{"compound": "CsCo2S2", "space_group": "I4/mmm, No. 139", "method": "r²SCAN", "remark": "the magnetic order is undecided", "magnetic moment [μB/atom]": 0.00}
{"compound": "KCuCoS2", "space_group": "I-4m2", "method": "r²SCAN", "remark": "the magnetic order is undecided", "magnetic moment [μB/atom]": 0.00}
{"compound": "Mn2VAl", "space_group": "Fm-3m, No. 225", "method": "r²SCAN", "magnetic moment [μB/atom]": 1.04, "observed": "saturation moment per atom 0.485 μB (L21, 5 K)"}
{"compound": "CdI2-type cobalt(II) bromide", "method": "r²SCAN", "magnetic moment [μB/atom]": 0.00}
{"compound": "ZnTh(BO3)2", "space_group": "I-42d, No. 122", "method": "r²SCAN", "magnetic moment [μB/atom]": 0.00}
{"compound": "CrVO3", "space_group": "R-3, No. 148", "method": "r2SCAN+U", "magnetic moment [μB/atom]": 0.00}
{"compound": "Co5Si2", "space_group": "P-3m1, No. 164", "method": "r²SCAN", "magnetic moment [μB/atom]": 0.91}
{"compound": "Ag6Mo2O7IF3", "space_group": "P3m1, No. 156", "method": "r²SCAN", "magnetic moment [μB/atom]": 0.00}